Calculated properties

VSrNO2 (P4mm, No. 99); PBEsol+U (remark: doubtful); hole mass (harmonic mean over directions) 1.580 m_e